Hf₃VC₄ (Pm3̄m) by PBEsol+DMFT => maximum long-time d-shell magnetic moment in the paramagnetic phase 0.188 μ_B, largest unscreened (instantaneous) d-shell local moment 1.758 μ_B, m*/m_band 1.111
Pb₂CuAuO₄ (P4/mmm) by PBEsol+DMFT (remark: doubtful: the run may have ended in a false, metastable or unconverged electronic or spin state) => maximum long-time d-shell magnetic moment in the paramagnetic phase 0.031 μ_B, largest unscreened (instantaneous) d-shell local moment 0.507 μ_B, m*/m_band 1.005
FeF₄ (Cmmm) by PBEsol+DMFT (remark: not the ground state) => maximum long-time d-shell magnetic moment in the paramagnetic phase 3.882 μ_B, largest unscreened (instantaneous) d-shell local moment 3.980 μ_B
B1 NbC, uniaxial [111] strain of +0.75% by PBEsol+DMFT => maximum long-time d-shell magnetic moment in the paramagnetic phase 0.000 μ_B, largest unscreened (instantaneous) d-shell local moment 1.653 μ_B, m*/m_band 1.053